- rhombohedral MgZnSi$_2$O$_6$ (R3, rhombohedral): DFT-PBE electron band mass 0.37 m₀
- monoclinic HfSnS$_2$Se$_2$ (Pm, monoclinic): PBE+D3(BJ) (remark: doubtful) arithmetic mean of the Voigt and Reuss shear moduli 19.23 GPa, VRH-averaged elastic modulus E 48.39 GPa, Poisson's ratio (Voigt–Reuss–Hill average) 0.258
- (010) monoclinic Nb$_2$As$_3$P surface (Cm, monoclinic), 5.0 Å film: r2SCAN+D3(BJ) vacuum work function 4.40 eV
- Ta2WSi6 (C222), (001) surface, 19.6 Å film: DFT-PBE electronic DOS in a window of about ±0.2 eV centered on the Fermi energy 0.489 states/eV per atom
- monoclinic yttrium niobate (YNbO$_4$) (P2/c, monoclinic), (010) face, 10.8 Å film: hybrid DFT (HSE06) IP 8.10 eV
- rhombohedral V$_6$Bi$_3$Sb (R3m, rhombohedral): PET-MAD-S 1.6 (machine-learned potential) formation enthalpy 0.05 eV/atom
- trigonal In$_3$GaAl$_2$N$_6$ (P3m1, trigonal), neutral nitrogen vacancy (next to 1 Al and 3 In), 36-atom cell: DFT-PBE mean radial displacement of the defect's first coordination shell (positive outward) 0.035 Å, maximum atomic displacement in the host lattice 0.567 Å
- monoclinic FeCo$_3$ (C2/c, monoclinic): AM05 (remark: doubtful: it includes the strain energy of another functional's geometry) formation enthalpy 0.03 eV/atom